First-principles data

K5Na5Tl2O8 [Pmc21], temperature: 300
functional: r2SCAN
maximum directional lattice thermal conductivity at 300 K from the Boltzmann transport equation with r2SCAN: 1.01 W/(m·K)
r2SCAN-BTE orientationally averaged lattice thermal conductivity at 300 K in the isotopically pure limit: 0.84 W/(m·K)
four-phonon contribution to the total scattering rate of heat-carrying phonons at 300 K (BTE, r2SCAN): 15 %
phonon MFP at 50% of cumulative κ_L at 300 K from the Boltzmann transport equation with r2SCAN: 7.7 nm

HgBi2P2 [C2/m]
functional: HSE06
calculated bandgap: 0.0 eV

C4 O4 Sr1 [P4/m]
functional: HSE06, on the structure from r2SCAN, of the electrons alone, at long wavelengths
optical birefringence from the HSE06 hybrid functional: 0.361
n_HSE06: 1.715

F6 K3 Tl1 [Pn-3]
functional: HSE06
calculated minimum vertical gap between the valence and conduction bands: 5.95 eV

Ge1 Li2 Mg1 O4 [C2/m]
functional: r2SCAN
density: 4.20 g/cm³
energy relative to competing phases: 42 meV atom⁻¹
cohesive energy: 4.81 eV/atom

Nd8 O24 S6 Ti9 [C2/m]
functional: r2SCAN
remark: 4f moments left out
magnetization M: 0.0 μ_B/atom

PdCu2H2 [P-3m1]
functional: r2SCAN
ΔE_f: 0.1 eV/atom

Be1 O16 Si4 Zn7 [P2]
functional: r2SCAN
optical permittivity ε_opt: 3.20
frequency of the softest optical mode at the Brillouin-zone center: 100 cm-1
highest zone-centre phonon wavenumber with the longitudinal-optical (LO) correction: 1021 cm-1

In2 Mg2 Pd1 [P4/mmm]
functional: r2SCAN+rVV10
solar absorptance α_s (flat surface): 16 %
Q_LSP (−ε′/ε″) at 633 nm: 1.90
reflectivity at 633 nm: 85 %
light transmittance τ_v of a layer of thickness 10 nm under daylight illumination: 20 %
polarization contrast in reflectance at 633 nm: 2 points
second-highest principal plasma energy divided by the highest: 1

RhGa3 [Cmcm]
functional: r2SCAN+D4
density: 8.59 g/cm³
energy relative to competing phases: 141 meV atom⁻¹
total density of states (TDOS) at E_F: 0.30 per eV per atom

In2IBr [Pmma]
functional: optB86b-vdW
volume per atom: 34 Å³ per atom

Mo2 S2 Sb1 [P2_1/m]
functional: r2SCAN
ΔE_f: -0.6 eV/atom

Ag4 Cu2 Mg1 Pr2 [C2/m]
functional: a learned potential, at 300 K with vibrations, on a structure that the potential relaxed and DFT didn't
V(300 K) from an ML potential including phonons: 19.65 Å³ per atom

Cu2 Ga4 Te7 [C2]
functional: HSE06
calculated minimum vertical gap between the valence and conduction bands: 1.45 eV
observed: Cu2 Ga4 Te7 (sphalerite, F-43m): optical gap 1.04 eV (300 K, absorption)

Br4 C1 Mg1 Y2 [R-3m], temperature: 300
functional: r2SCAN+rVV10
highest directional κ_L at 300 K (r2SCAN+vdW): 7.5 W/(m·K)
r2SCAN-BTE orientationally averaged lattice thermal conductivity at 300 K in the isotopically pure limit: 5.21 W/(m·K)
four-phonon contribution to the total scattering rate of heat-carrying phonons at 300 K (BTE, r2SCAN): 7 %
phonon MFP at 50% of cumulative κ_L at 300 K from the Boltzmann transport equation with r2SCAN: 20.0 nm

S4 Ti1 Tl4 [P-1]
functional: r2SCAN+rVV10
orientation-averaged dn/dp: 103.41 10⁻³ per GPa
largest stress-optical coefficient: 89.79 per TPa
maximum acousto-optical figure of merit n⁶p²/(ρv³) for longitudinal sound waves: 523 10⁻¹⁵ s³/kg
largest Brillouin scattering figure of merit n⁷p²/ρv: 4980.9 10⁻⁹ m² s/kg

F7 Rb3 Zr1 [P4/mbm]
functional: r2SCAN
magnetization M: 0.0 μ_B/atom

Hf1 O6 Ta1 Y1 [Pc]
functional: HSE06
volume per atom: 12 Å³ per atom

Br2 Se1 Sn2 [C2/m]
functional: r2SCAN+rVV10
density: 5.11 g/cm³
energy relative to competing phases: 41 meV atom⁻¹
cohesive energy: 3.17 eV/atom

Bi2 K1 Te4 [P4/mmm]
functional: vdW-DF-cx
density: 6.83 g/cm³
energy relative to competing phases: 370 meV atom⁻¹
total density of states (TDOS) at E_F: 0.75 per eV per atom

Mg2 Rh1 Sr2 [P4/nmm]
functional: a learned potential, which relaxed it where DFT didn't
relaxed volume (MLIP only): 33.76 Å³ per atom
formation energy ΔE_f predicted by a machine-learned interatomic potential (MLIP) for its own relaxed structure: -0.172 eV/atom
MLIP E_hull (MLIP-relaxed structure): 73 meV atom⁻¹

F6 K3 Tb1 [R3]
functional: r2SCAN
remark: 4f moments left out
magnetization M: 0.0 μ_B/atom

Mo3Re [R-3m]
functional: r2SCAN
ΔE_f: 0.0 eV/atom

Be1 F3 Na1 [C222_1]
functional: r2SCAN+rVV10
density: 2.81 g/cm³
energy relative to competing phases: 35 meV atom⁻¹
cohesive energy: 4.86 eV/atom